Computed values

Task: estimate the HSE06 result for Ni$_{Si}$ in 4H-silicon carbide (space group P6$_3$mc) (4H polytype, charge -2, spin 1, on the hexagonal site of Si, about C3v symmetry, nucleus: C with 3 Si at 1.82 to 1.83 Å and 1 Ni at 2.02 Å, 2.02 Å from the atom with the most spin, mean of 3 alike).
Answer: isotropic ¹³C hyperfine coupling a 9.84 MHz, axial ¹³C hyperfine coupling b (A∥ = a + 2b) 3.96 MHz, net spin on the atom (in its Voronoi cell) 0.073 electrons, net s spin on the atom (in its PAW sphere) 0.003 electrons and net p spin on the atom (in its PAW sphere) 0.034 electrons